DFT results

When SO2 adsorbed on bare Co(0001) (coverage 1.19 per nm², intact) is calculated with r2SCAN+rVV10, the shortest bond length between an O atom of the adsorbate and an Co atom of the surface is 2.00 Å, the shortest bond length between an S atom of the adsorbate and an Co atom of the surface is 2.17 Å and the largest-magnitude change in S-O bond length on adsorption (signed) is 0.212 Å.
When OH adsorbed on bare CoSi2(111), ending in a Si-Co-Si trilayer (coverage 0.91 per nm², intact) is calculated with r2SCAN+rVV10, the shortest bond length between an O atom of the adsorbate and an Co atom of the surface is 2.13 Å, the shortest bond length between an O atom of the adsorbate and an Si atom of the surface is 1.71 Å and the largest-magnitude change in O-H bond length on adsorption (signed) is -0.005 Å.